formula & case & method & remark & maximum energy along the proposed reaction path, relative to the gas-phase reactant [eV] \\
\hline
reaction AlH(CH3)2* → AlH(CH3)* + CH3* on Al-terminated γ-TiAl(110) precovered with 7.3 I per nm² & simulation cell of 1.37 nm² in the surface plane & optB88-vdW//rev-vdW-DF2 & the same calculation in rev-vdW-DF2 missed its lab check on clean surfaces' barriers; the layer has a lower arrangement that the search missed; the barrier may be too high, as the path starts above the reactants' lowest state; the surface itself rearranges; counts from the reactant's rearranged layer; the top may be too high, as its layer is in a higher form than the reactant's; the search may have missed a lower arrangement of the layer; may include a further rebuilding of the surface; any barrier to entering the layer is left out; no saddle was found on the path & 0.32 \\
the reaction Al(C2H5)2I* → Al(C2H5)I* + C2H5* on Al-terminated D023-ZrAl3(110) & - & rev-vdW-DF2 & this method missed its lab check; no saddle, as the path falls straight to the products; a reactant or product has no intact minimum; further bonds break past the saddle & -1.78 \\
surface reaction IrH(PF₃)₄_ads → Ir(PF₃)₄_ads + H_ads on Ir(111) with 1.9 × 10¹⁴ cm⁻² of preadsorbed PF₃ & simulation cell of 1.61 nm² in the surface plane & rev-vdW-DF2 & this method missed its lab check on clean surfaces' barriers; any barrier to entering the layer is left out; no saddle, as the path falls straight to the products; further bonds break past the saddle & -0.56 \\
surface reaction Si₃H₈_ad → SiH₃SiH₂SiH₂_ad + H_ad on Si-terminated NbSi₂(101̄2) in the presence of 5.2 coadsorbed I per nm² & simulation cell of 1.53 nm² in the surface plane & rev-vdW-DF2 & this method missed its lab check on clean surfaces' barriers; the surface itself rearranges; the layer rearranges into a higher form than its reference, and a lower one may exist; any barrier to entering the layer is left out; no saddle, as the path falls straight to the products & -0.46 \\
Co(CO)₃(NO)* → Co(CO)₂(NO)* + CO* on the (100) face of CoSi, Co/Si-terminated, with 3.4 CO nm⁻² preadsorbed & simulation cell of 1.17 nm² in the surface plane & rev-vdW-DF2 & this method missed its lab check on clean surfaces' barriers; no saddle, as the path falls straight to the products; further bonds break past the saddle & -1.92 \\
the reaction SiH3Cl* → SiH3* + Cl* on Si-terminated tetragonal WSi2(112) precovered with 18.5 W per nm² & 1.24 nm² cell & optB88-vdW//rev-vdW-DF2 & the same calculation in rev-vdW-DF2 missed its lab check on clean surfaces' barriers; the layer is metastable; no saddle, as the path falls straight to the products; a reactant or product has no intact minimum & -3.17 \\
reaction Al(CH3CH(CH2)CH3)3* → Al(CH3CH(CH2)CH3)2* + CH3CH(CH2)CH3* on Al-terminated θ-CuAl2(001) & - & RPBE//rev-vdW-DF2 & no saddle, as the path falls straight to the products & 0.78 \\